Simulation summary

PBE+U predicts that Mg3MnCr8O16 (Cm, No. 8) has a total magnetic moment per atom of 0.18 Bohr magnetons per atom. PBE predicts that Ti3Ag (Pm-3m, No. 221) (ε_biax = -1% in the (001) plane) has a DOS near E_F (about ±0.2 eV) of 1.698 states/eV per atom, a mean Fermi velocity ⟨v_F⟩ of 1.641 10⁵ m/s, a spin polarization near the Fermi level of -13.68 %, a maximum site-projected spin moment of 0.222 μB, a total energy per atom referenced to zero strain of 1.384 meV atom⁻¹ and an average in-plane normal stress (+ tensile, − compressive) of -1.183 GPa. vdW-DF-C09 gives WSnS3Se (P3m1, No. 156) a DOS near E_F (about ±0.2 eV) of 0.285 states/eV per atom. PBE+D3(BJ) gives Hf3Ta2S6Se4 (P3m1, No. 156) (ε_biax = +1.2% in the (0001) plane) a DOS near E_F (about ±0.4 eV) of 0.302 states/eV per atom, a total energy per atom referenced to zero strain of 3.023 meV atom⁻¹ and an average in-plane normal stress (+ tensile, − compressive) of 1.980 GPa.